Calculations on a CaFeOSe(001) slab (Pnma) (Ca termination above Se, from the bulk band edges) with r2SCAN yield an electron affinity of 2.06 eV.
With HSE06, we obtain for a BaCuP2O7(001) slab (P-1) (CuPO3 termination above O, from the bulk band edges) an electron affinity of 4.23 eV.
Calculations on a Ba3Zr2S7(001) slab (I4/mmm) (S termination above Ba, from the bulk band edges) with HSE06 yield an electron affinity of 3.50 eV.
With HSE06, we obtain for the (110) surface of Mg2CdSeS2 (Cmc21) (ending in MgS over CdSe, from the bulk band edges) an electron affinity of 3.64 eV.
With r2SCAN, we obtain for a BaPt(PO4)2(11-2) slab (C2/m) (O termination above O and O, from the bulk band edges) an electron affinity of 4.94 eV.
With HSE06, we obtain for the (010) surface of SrAlO(BO3) (Pccn) (ending in O over Sr, O and B, from the bulk band edges) an electron affinity of 0.87 eV.
Calculations on a CaFe2Si4O12(11-1) slab (C2) (Ca0.5O (out of CaO) termination above Si, from the bulk band edges) with r2SCAN+U yield an electron affinity of 4.45 eV.
With HSE06, we obtain for the (110) surface of Ba2SrTi3O9 (Cmm2) (ending in half a plane of SrO over TiO2, from the bulk band edges) an electron affinity of 2.95 eV.
Calculations on the (110) surface of Zn2Sn2As3P (C2) (ending in half a plane of As over Zn, from the bulk band edges) with r2SCAN+rVV10 yield an electron affinity of 4.18 eV.
With r2SCAN, we obtain for the (10-10) surface of KNaThF6 (P-3) (ending in F over half a plane of Na and F, from the bulk band edges) an electron affinity of 0.73 eV.
With HSE06, we obtain for a monoclinic lanthanum scandium borate(001) slab (C2/c) (O termination above O and B, from the bulk band edges) an electron affinity of 1.46 eV.
With r2SCAN, we obtain for a barium rhenium hydride(10-10) slab (P63/mmc) (H termination above 4 H, Re and 2 H, from the bulk band edges) an electron affinity of 3.42 eV.